Q: What does r2SCAN+rVV10 give for a surface Si atom (bonded to 3 O, and to C of the adsorbate; 1.4 Å below the adsorbate-free surface's top heavy atom) beside reacted MgCp2 (split into C5H5Mg (on O) and C5H5 (on Si)) on SiO2 (amorphous, dried, strained and exposed Si, free OH: 1.4/nm²) (coverage = 0.69/nm2) (remark: one small patch, and a learned potential made the glass; the surface is metastable, as it has a lower form; other products may be lower)?
A: The minimum bond distance r_min(Si–O) is 1.62 Å, the d_max(Si–O) is 1.64 Å and the d(Si–C_ads) is 1.87 Å.